GaAlPSb (R3m) was studied in MACE-MPA-0 (machine-learned potential), where its lowest q = 0 optical phonon frequency ν_opt (minus sign if imaginary) equals 70.62 cm⁻¹.